Ta5Rh (P4/mmm) (-2% biaxial strain in the (001) plane) was studied in PET-OMat-S (machine-learned potential), where its min. optical phonon freq. at Γ (imag. as negative) equals 70.97 cm⁻¹. monoclinic WTi2C3 (Cm, no. 8) (at the lattice parameters of WMo2C3) was studied in r²SCAN (remark: doubtful), where its λ_ep equals 0.989 and its electron mean free path (EMFP) at 300 K equals 1.234 nm. Within PET-OMat-S (machine-learned potential), monoclinic ordered SnS0.25Te0.75 (C2/m, no. 12) is found to have a volume of 30.7 Å^3/atom. Within PBEsol, orthorhombic WV3C4 (Amm2, no. 38) (at the lattice parameters of WSi3C4) is found to have a calculated energy band gap of 0.00 eV.